{"formula": "the reaction MoONCl* → MoOCl* + N* on Mo/N-terminated β-Mo2N(001)", "xc": "harmonic transition-state theory on r2SCAN+rVV10//rev-vdW-DF2", "remark": "the same calculation in rev-vdW-DF2 missed its lab check on barriers", "log10 of the forward rate constant in s⁻¹ (200 °C)": -0.5, "log10 of the forward rate constant in s⁻¹ (300 °C)": 1.8, "log10 of the forward rate constant in s⁻¹ (400 °C)": 3.5, "log10 of the backward rate constant in s⁻¹ (300 °C, per site at unit coverages)": 0.0}
{"formula": "the gas-phase dissociation Ir(OAc) → Ir + OAc", "xc": "PBE0-D3(BJ)//ωB97X-D3(BJ)", "remark": "not checked against measurements; a ground state's spin is unsure", "bond dissociation energy at 0 K [eV]": 2.92}
{"formula": "a bilayer of WSSe (Se-W-S from the bottom) on MoSSe (Se-Mo-S from the bottom) midway between AbA BcB and AbA CaC stacking", "case": "sites lettered from the bottom, anions in capitals, strained to a common lattice", "xc": "r2SCAN+rVV10", "remark": "not checked against measurements", "energy relative to AbA BcB stacking [meV per unit cell]": 11.15, "interlayer spacing between the facing atomic planes [Å]": 3.294, "electrostatic potential step (vacuum above minus below) [mV]": -1351.6}
{"formula": "gaseous TaEtCl4", "case": "name: tetrachloro(ethyl)tantalum", "xc": "ωB97X-D3(BJ)", "largest Cl-Ta-Cl angle [degrees]": 171}
{"formula": "Cu₄KAs₂", "sg": "R3̄m", "case": "r²SCAN geometry", "xc": "PBEsol + Boltzmann transport with a constant mean free path", "remark": "not checked against measurements", "transverse orbital magnetoresistance Δρ/ρ (averaged over three axes, with field times mean free path at 100 T nm) [%]": 1.3, "transverse orbital magnetoresistance Δρ/ρ (averaged over three axes, with field times mean free path at 1000 T nm) [%]": 45, "longitudinal orbital magnetoresistance Δρ/ρ (averaged over three axes, with field times mean free path at 100 T nm) [%]": 1.0, "longitudinal orbital magnetoresistance Δρ/ρ (averaged over three axes, with field times mean free path at 1000 T nm) [%]": 14}
{"formula": "the gas-phase dissociative ionization e⁻ + Ru(allyl)(cod) → Ru(cod)⁺ + allyl + 2 e⁻", "case": "cod: 1,5-cyclooctadiene", "xc": "B2GP-PLYP-D3(BJ)//ωB97X-D3(BJ)", "remark": "not checked against measurements", "thermochemical threshold energy at 0 K [eV]": 9.10}
{"formula": "isolated neutral Ru–Rh atom pair", "case": "lowest state found, E(AB) − E(A) − E(B)", "xc": "scalar-relativistic PBE0", "remark": "not checked against measurements", "interaction energy (1.3 Å apart) [eV]": 38.75, "interaction energy (1.4 Å apart) [eV]": 22.03, "interaction energy (1.5 Å apart) [eV]": 12.12, "interaction energy (1.6 Å apart) [eV]": 6.090, "interaction energy (1.8 Å apart) [eV]": 0.392, "interaction energy (2 Å apart) [eV]": -1.558}
{"formula": "cyclo[C(CHCH)CHCHCHCH] adsorbed on Al/Co-terminated CoAl(110)", "xc": "rev-vdW-DF2", "remark": "this method missed its lab check", "formation energy (against CH4(g) and H2(g)) [eV]": 6.54}